Simulation summary

Calculations on an ordered monolayer of the amine C4H11N (R-NH2 → RNH2*, R = butyl) on clean ZrN(100) surface (3.18 × 10¹⁴ molecules/cm², 1 per cell) with BEEF-vdW on rev-vdW-DF2 geometries (remark: not checked against measurements) yield a reaction energy per molecule (from the uncoated surface and the gas, negative if favourable) of -0.96 eV and a work function of the uncoated surface of 2.70 eV.